Computed values

| formula | case | functional | remark | result |
|---|---|---|---|---|
| clean tungsten (110) surface | reaction [C2H3O2]* + WF6 → F* + [C2H3O2]WF5* at a full inhibitor layer of acetic acid (bound by AcOH → C2H3O2* + ½ H2; 7.4 per nm²), A = 1.48 nm², P = 10 Pa | transition-state theory on rev-vdW-DF2//r²SCAN+rVV10 | not checked against measurements; a higher saddle may lie on the way; its electronic state is in doubt; the adsorbed precursor is ionized, so this holds only at about one per cell; the product can fall back, so it assumes a further step that takes 1 s; with estimated vibrations | log10 of the net rate per site in s⁻¹, ignoring competing reactions (250 °C) -26.6; log10 of the net rate per site in s⁻¹, ignoring competing reactions (400 °C) -20.8; log10 of the net rate per site in s⁻¹, ignoring competing reactions (550 °C) -17.2 |
| clean amorphous HfO₂ | reaction [C6H5N]H* + Hf(NMe2)4 → [C6H5N]Hf(NMe2)3* + HNMe2 (Hf(NMe2)4 = tetrakis(dimethylamido)hafnium) at a full inhibitor layer of aniline (bound by aniline → C6H6N* + H*; 1.7 per nm²), less one molecule per cell,, A = 1.19 nm², P = 10 Pa | transition-state theory on ωB97M-V//r²SCAN+rVV10 | not checked against measurements; one patch of a glass that a learned potential made; the reference layer relaxed to a lower form; with estimated vibrations | log10 of the net rate per site in s⁻¹, ignoring competing reactions (150 °C) -3.5; log10 of the net rate per site in s⁻¹, ignoring competing reactions (250 °C) -0.3; log10 of the net rate per site in s⁻¹, ignoring competing reactions (350 °C) 1.8 |
| bare Ru(0001) | reaction Ru(tmm)(CO)3 → Ru(tmm)(CO)2* + CO* (Ru(tmm)(CO)3 = tricarbonyl(trimethylenemethane)ruthenium) at a full inhibitor layer of FC6H4NH2 (bound by FC6H4NH2 → C6H5NF* + ½ H2; 2.5 per nm²), 1.57 nm² cell, gas at 10 Pa | transition-state theory on optB88-vdW//r²SCAN+rVV10 | not checked against measurements; from a constrained structure, not a true saddle; the inhibitors move aside, over an unknown barrier; the top may be a constrained point on the way into the layer; with estimated vibrations | log10 of the net rate per site in s⁻¹, ignoring competing reactions (150 °C) -12.0; log10 of the net rate per site in s⁻¹, ignoring competing reactions (250 °C) -10.1; log10 of the net rate per site in s⁻¹, ignoring competing reactions (350 °C) -8.7 |
| methylated amorphous SiO2 (a model of SiOCH), with 2.8 Si-CH3 and 1.4 OH per nm² | reaction O-H* + Cu(dmap)2 → O-Cu(dmap)* + Hdmap (Cu(dmap)2 = bis(1-dimethylamino-2-propoxo)copper), 1.45 nm² cell, gas at 10 Pa | transition-state theory on optB88-vdW//r²SCAN+rVV10 | r2SCAN+rVV10 missed its lab check on sticking probabilities; one patch of a glass that a learned potential made; the slab may have a lower form | log10 of the net rate per site in s⁻¹, ignoring competing reactions (150 °C) 2.1; log10 of the net rate per site in s⁻¹, ignoring competing reactions (250 °C) 4.1; log10 of the net rate per site in s⁻¹, ignoring competing reactions (350 °C) 4.1; log10 of the net rate per site in s⁻¹, ignoring competing reactions (450 °C) 4.0 |
| clean copper (111) surface | reaction [C12H28NSi]* + HfCp(NMe2)3 → NMe2* + [C12H28NSi]Hf(C5H5)(NMe2)2* (HfCp(NMe2)3 = (cyclopentadienyl)tris(dimethylamido)hafnium) at a full inhibitor layer of (dimethylamino)dimethyl(octyl)silane (bound by SiMe2(nOct)(NMe2) → SiC12H28N* + ½ H2; 1.3 per nm²), A = 1.48 nm², P = 10 Pa | transition-state theory on optB88-vdW//r²SCAN+rVV10 | not checked against measurements; the product can fall back, so it assumes a further step that takes 1 s; with estimated vibrations | log10 of the net rate per site in s⁻¹, ignoring competing reactions (150 °C) -20.4; log10 of the net rate per site in s⁻¹, ignoring competing reactions (250 °C) -18.7; log10 of the net rate per site in s⁻¹, ignoring competing reactions (350 °C) -18.2 |
| (2×1)-reconstructed Si(100) with each dimer capped by one OH and one H (OH groups all on the same side of the row) | reaction Si-H* + Hf(NEtMe)4 → Si-Hf(NEtMe)3* + HNEtMe (Hf(NEtMe)4 = tetrakis(ethylmethylamido)hafnium), A = 1.18 nm², P = 10 Pa | transition-state theory on HSE06-D3(BJ)//r²SCAN+rVV10 | r2SCAN+rVV10 missed its lab check on sticking probabilities; crowded by its periodic images; with estimated vibrations | log10 of the net rate per site in s⁻¹, ignoring competing reactions (150 °C) -1.7; log10 of the net rate per site in s⁻¹, ignoring competing reactions (250 °C) -2.4; log10 of the net rate per site in s⁻¹, ignoring competing reactions (350 °C) -2.8; log10 of the net rate per site in s⁻¹, ignoring competing reactions (450 °C) -3.1 |
| TiN(111), with a full layer of O in the places of the next N, and H on one O in three, carrying the product of O-H* + MoCp2H2 → O-MoH(C5H5)2* + H2 | reaction MoH(C5H5)2* + H2 → MoH2(C5H5)* + CpH, 0.93 nm² cell, gas at 10 Pa | transition-state theory on r²SCAN+rVV10 | not checked against measurements; from a constrained structure, not a true saddle; the precursor's own reaction is doubtful; the reference surface relaxed to a lower form; with estimated vibrations | log10 of the net rate per site in s⁻¹, ignoring competing reactions (150 °C) -10.4; log10 of the net rate per site in s⁻¹, ignoring competing reactions (250 °C) -7.9; log10 of the net rate per site in s⁻¹, ignoring competing reactions (350 °C) -6.2; log10 of the net rate per site in s⁻¹, ignoring competing reactions (450 °C) -4.9 |